DFT results

the rubidium rhodium sulfide RbRhS$_2$ in P$\bar{3}$m1 was studied in HSE06, where its computed band gap equals 2.3 eV.
Within LDA, the ruthenium iridium oxide RuIr$_3$O$_8$ in R$\bar{3}$ is found to have a volume of 9 Å³/atom.
L12 FeCu$_3$ was studied in rVV10 (remark: not the ground state), where its formation energy equals 0.2 eV/atom.
Within r2SCAN, Hg$_3$S$_2$Se in Pmn2$_1$ is found to have a volume of 27 Å³/atom.
dialuminum tritelluride in Cc (under 1.5 GPa) was studied in PBEsol, where its volume equals 30 Å³/atom.
Within LDA, Rb2CsNbO4 in I-42m (remark: doubtful: it includes the strain energy of another functional's geometry) is found to have a formation energy of -2.4 eV/atom.
Within PET-OMat-S (machine-learned potential), PbGe$_4$S$_2$Se$_3$ in R3m is found to have a bulk modulus of 35 GPa.
Within vdW-DF3-opt2, the hafnium carbide Hf$_3$C in Immm is found to have a density of states within about 0.4 eV of the Fermi level of 0.774 states/eV per atom.
MnP-type vanadium(II) sulfide (biaxially strained by -0.5% in the (001) plane) was studied in PBEsol, where its longest distance from S to its first shell of neighbours equals 2.470 Å and its strain normal to the (001) plane equals 0.441 %.
Within LDA, Zn$_2$Cd$_3$S$_3$Se$_2$ in R3m is found to have a hole mass (harmonic mean over directions) of 0.266 m_e.
Within SevenNet-0+D3(BJ) (machine-learned potential), GeZrSnO$_6$ in Cm is found to have a bulk modulus of 141 GPa.
K₄OBrI in I4mm was studied in r2SCAN+D3(BJ)-ATM, where its lowest optical phonon at the zone centre (negative if imaginary) equals 48.09 cm⁻¹, its mean electronic relative permittivity equals 2.690 and its long-wavelength refractive index (mean over directions) equals 1.640.